Simulation summary

Crystal; Symmetry; Case; Theory; Remark; Substitution energy E_sub [eV]
MgAu2Al; #194; Zn substitutional on Al, sublattice concentration 1/8; r2SCAN; -; 0.36
Pb2Sn2S3Se; R3m; P substituting for S (next to 6 Sn), 1 in 12; LDA; doubtful: it includes the strain energy of another functional's geometry; 1.10
β-Ge3N4; P63/m; Bi substituting for Ge, 1 in 12; PBE; doubtful; 4.23
CaC2-type YC2; -; Zr substitutional on Y, sublattice concentration 1/8; LDA; doubtful: it includes the strain energy of another functional's geometry; 0.55